Computed values

| compound | symmetry | case | functional | remark | result | measured |
|---|---|---|---|---|---|---|
| rhombohedral TiZrO4 | R-3m | - | DFT (PBE) | - | volume 10.3 Å³/atom | - |
| tetragonal Ba2ZrSnO6 | P4/mmm | - | DFT (PBE) | doubtful: it includes the strain energy of another functional's geometry | formation energy -2.67 eV/atom | - |
| trigonal Mg3SSeTe | P3m1 | - | r2SCAN meta-GGA | - | formation energy -1.36 eV/atom | - |
| monoclinic GdGa3O6 | Cm | - | MACE-MPA-0+D3(BJ) (machine-learned potential) | - | formation energy -2.41 eV/atom | - |
| Fe2AsI | - | nanosheet, -0.5% in-plane uniaxial strain perpendicular to the shortest lattice vector | rVV10 | - | net magnetic moment 1.26 μB/atom | - |
| NbSSe | - | nanosheet, biaxial in-plane strain ε = +1% | DFT (PBE) | - | lowest optical phonon at the zone centre (negative if imaginary) 148.2 cm⁻¹ | - |
| trigonal WMoS4 | P-3m1 | - | PBE+D3(BJ) | - | formation energy -0.99 eV/atom | - |
| In3AlP2As2 | R3m | - | PBE+D3 | doubtful: it includes the strain energy of another functional's geometry | formation energy -0.30 eV/atom | - |
| LaNiInGa | Cmmm | - | vdW-DF | - | density of states within about 0.2 eV of the Fermi level 0.792 states/eV per atom | - |
| rhombohedral Mg2CdZn2O5 | R3m | - | MACE-MPA-0 (machine-learned potential) | - | formation energy -1.93 eV/atom | - |
| hexagonal DyZnTl | P63/mmc | - | DFT (PBEsol) | - | volume 22.6 Å³/atom | - |
| rhombohedral antimony(III) sulfide | R-3m | - | vdW-DF-cx | - | formation energy -0.41 eV/atom | Sb2S3 (amorphous): formation enthalpy -147 kJ/mol, or -0.305 eV/atom (298 K) |
| PtNi3 | Pmmm | - | SCAN | - | density of states within about 0.2 eV of the Fermi level 1.171 states/eV per atom; mean Fermi velocity 2.790 10⁵ m/s; spin polarisation near the Fermi level -71.94 %; largest spin moment on one atom 0.891 μB | - |
| tetragonal Li2ZnOSe | P4/mmm | -1.2% [100] uniaxial strain | PBE+U | - | volume 12.8 Å³/atom | - |
| orthorhombic lead metastannate | Amm2 | (010) biaxial strain, ε_∥ = +2.25%, ε_⊥ = 0 | DFT (PBE) | without LO-TO splitting | highest zone-center phonon frequency 556 cm-1 | - |
| orthorhombic HfZr3O8 | Amm2 | at a pressure of 10 GPa | DFT (PBE) | - | longest distance from O to its first shell of neighbours 2.079 Å; change in volume -5.148 % | - |